DFT results

Calculations on the neutral V<sub>Cu</sub> defect in CuIn<sub>2</sub>O<sub>4</sub> in Fd-3m (cell size N<sub>atoms</sub> = 28) with DFT (LDA) (remark: doubtful: the run may have ended in a false, metastable or unconverged electronic or spin state) yield an electronic density of states near the Fermi level (within about 0.4 eV) of 0.760 states/eV per atom, a net μ<sub>spin</sub> per cell of 0.001 μB and a max. atomic spin moment m<sub>s</sub> of 0.001 μB.